α-cristobalite SiO2(101) with 2.4 OSiMe3 and 2.4 OH per nm², surface C atom (bonded to 3 H, and to S of the adsorbate; 1.2 Å below the adsorbate-free surface's top heavy atom) beside reacted atomic S (turned into CH3S (with CH3 from the slab, on Si)), coverage 0.61 per nm² by PBEsol ΔSCF on r2SCAN+rVV10 geometries (remark: its lab check passed, but had no case like this; one of several forms of this termination; other products may be lower) -> E_B(C 1s) (adsorbate-free surface E_vac = 0, calibrated to one experimental line) 289.85 eV
clean m-HfO₂(1̄11), C atom (in C3H7O; bonded to 3 H and C; one of 2 alike) of the adsorbed product of the step Ti(OiPr)4 → Ti(OiPr)3* + OiPr*, adsorbate coverage of 0.76 per nm² by PBEsol ΔSCF on r2SCAN+rVV10 geometries (remark: its lab check passed, but had no case like this; the product may have lower forms) -> E_B(C 1s) (adsorbate-free surface E_vac = 0, calibrated to one experimental line) 289.58 eV